Compound & Symmetry & System & Method & Exfoliation energy in HSE06+TS [meV/Å²] \\
\hline
ZrTe$_5$ & Cmcm, No. 63 & scheme: MBD-FI, parts: layers & HSE06+TS & 18.7 \\